Simulation summary

crystal	system	theory	remark	quadrupole coupling C_Q of ⁶⁷Zn [MHz]
amorphous InGaZnO4 cooled from the melt at 270 K/ps	Zn atom (bonded to 4 O at 1.92 to 2.13 Å), sample 3, generated by quenching, no defect introduced	r²SCAN with semicore states	such values missed their lab check; a learned potential made the glass	29.5